{"compound": "BaCa2YAu4", "space_group": "R-3m", "method": "DFT (r2SCAN)", "Y–Au nearest-neighbor distance [Å]": 2.94, "Ca–Au nearest-neighbor distance [Å]": 3.04, "Ba–Au nearest-neighbor distance [Å]": 3.40}
{"compound": "BaYb2I6", "space_group": "P-31m", "method": "r2SCAN+rVV10", "Yb–I nearest-neighbor distance [Å]": 3.10, "Ba–I nearest-neighbor distance [Å]": 3.43}
{"compound": "BaAu2SnBi", "space_group": "I-4m2", "method": "r2SCAN+rVV10", "shortest Au–Au bond length [Å]": 2.70, "Au–Bi nearest-neighbor distance [Å]": 2.90, "Au–Sn nearest-neighbor distance [Å]": 2.90, "Ba–Au nearest-neighbor distance [Å]": 3.63}
{"compound": "Ti4Ru3Pt", "space_group": "Pmmm", "method": "DFT (r2SCAN)", "Ti–Ru nearest-neighbor distance [Å]": 2.61, "Ti–Pt nearest-neighbor distance [Å]": 2.68}
{"compound": "Ni7Au", "space_group": "Fm-3m", "method": "DFT (r2SCAN)", "Ni–Au nearest-neighbor distance [Å]": 2.53, "shortest Ni–Ni bond length [Å]": 2.53}
{"compound": "Hf3Ni2Si3", "space_group": "Cmcm", "method": "DFT (r2SCAN)", "Ni–Si nearest-neighbor distance [Å]": 2.26, "Hf–Si nearest-neighbor distance [Å]": 2.70}
{"compound": "Na2PaMoO6", "space_group": "C2/m", "method": "DFT (r2SCAN)", "Mo–O nearest-neighbor distance [Å]": 1.89, "Pa–O nearest-neighbor distance [Å]": 2.13, "Na–O nearest-neighbor distance [Å]": 2.39}
{"compound": "Y4GeSe3", "space_group": "I4/mmm", "method": "DFT (r2SCAN)", "Y–Ge nearest-neighbor distance [Å]": 2.82, "Y–Se nearest-neighbor distance [Å]": 2.89}